First-principles data

HSE06+rVV10 on r²SCAN+rVV10 geometries predicts that one cadmium atom on an unsupported 1H-phase MoTe2 monolayer with one tellurium vacancy on the upper side (remark: not checked against measurements; assumes that the spin changes freely) has a ΔE‡ for downward passage through the sheet, relative to the landing site on the upper face of 3.33 eV and an E_a for penetration of the sheet from below, from the landing site of 1.69 eV.

rev-vdW-DF2 on r²SCAN+rVV10 geometries predicts that one Pt atom on free-standing pristine monolayer 1H-WSe2, at 6% biaxial tension (remark: not checked against measurements; a trap on the path costs more to leave) has a cross-layer diffusion barrier starting at the landing site of 0.98 eV.

RPBE on r²SCAN+rVV10 geometries gives one Zr atom on unsupported 1T-PtSe2 monolayer with one missing Pt atom (remark: not checked against measurements; may not be converged; the atom pulls one of the sheet's from its place; from below, a trap on the path costs more to leave; leaving the opening costs more) a ΔE‡ for downward passage through the sheet, relative to the landing site on the upper face of 5.54 eV and an E_a for penetration of the sheet from below, from the landing site of 0.70 eV.

RPBE on r²SCAN+rVV10 geometries gives one Re atom on free-standing monolayer 1H-MoS2 with Re in place of one Mo (remark: not checked against measurements; assumes that the spin changes freely) a cross-layer diffusion barrier starting at the landing site of 3.03 eV.

rev-vdW-DF2 on r²SCAN+rVV10 geometries gives a lone H atom on monolayer h-BN (free-standing) with an SW (5-7-7-5) defect (side-asymmetric relaxed defect, upper side defined by convention) (remark: r2SCAN+rVV10 missed the one such barrier measured; the atom heals the defect; the atom probably desorbs more easily than it passes; partly strain, at r2SCAN+rVV10's lattice constant) a ΔE‡ for passage from above, landing-site reference of 1.41 eV and a permeation barrier from below, referenced to the landing site of 1.66 eV.

r²SCAN+rVV10 predicts that single Cd atom on freestanding 1H-phase WS2 monolayer with both S atoms removed from each of two neighbouring columns (remark: not checked against measurements) has a cross-layer diffusion barrier starting at the landing site of 3.07 eV.

RPBE on r²SCAN+rVV10 geometries gives 1T-ZrS2 monolayer, free-standing, with adjacent upper-face and lower-face S vacancies at minimum separation and one Cd atom (remark: not checked against measurements; the empty opening is metastable) a cross-layer diffusion barrier starting at the landing site of 1.86 eV.

HSE06+rVV10 on r²SCAN+rVV10 geometries gives one scandium atom on an unsupported 1T-phase PtS2 monolayer with one sulfur vacancy on the upper side (remark: not checked against measurements; from below, a trap on the path costs more to leave) a ΔE‡ for downward passage through the sheet, relative to the landing site on the upper face of 1.68 eV and an E_a for penetration of the sheet from below, from the landing site of 1.27 eV.

r²SCAN+rVV10 gives one Cl atom on free-standing graphene with a divacancy whose 4 rim atoms each carry one H (remark: r2SCAN+rVV10 missed the one such barrier measured; the atom probably desorbs more easily than it passes) a barrier height for translocation through the sheet starting from where it lands of 3.90 eV.

rev-vdW-DF2 on r²SCAN+rVV10 geometries gives single Cs atom on free-standing monolayer 1H-WSe2 with a V_WSe6 vacancy complex (one W and its six Se neighbours missing) (remark: not checked against measurements; the empty opening is metastable; leaving the opening costs more) a cross-layer diffusion barrier starting at the landing site of 1.11 eV.